Computed values

r2SCAN gives Ta3GeC in Cmcm, No. 63 a Bader volume averaged over Ta sites of 14.3 Å³, a Bader volume averaged over Ge sites of 18.4 Å³ and a Bader volume averaged over C sites of 11.3 Å³.

r2SCAN+SOC gives Fr2AgCl7 in I4/mmm a r²SCAN bandgap including SOC of 1.03 eV.

r2SCAN gives CuPdScO4 in Imma, No. 74 a closest Cu–O contact distance of 2.00 Å, a closest Pd–O contact distance of 2.06 Å and a closest Sc–O contact distance of 2.09 Å.

HSE06 predicts that La2MoTe3O12 in Pnma, No. 62 has a theoretical band-gap energy of 4.8 eV.